Computed values

compound, symmetry, system, method, remark, surface energy per unit area [J/m^2]
MgPtPd₄, Cmmm, "(010) surface plane, 17.4 Å slab", r²SCAN+SOC, doubtful: it includes the strain energy of another functional's geometry, 1.66
ordered In₀.₂₅Ga₀.₇₅, I4/mmm, "(100) surface plane, 8.1 Å slab", PBEsol, -, 0.61
Pt3Zn2, R-3m, "(10-11) surface, 4.8 Å film", SevenNet-l3i5 (machine-learned potential), -, 1.65
SnS, I4/m, "(100) surface plane, 11.1 Å slab", r2SCAN, -, 0.07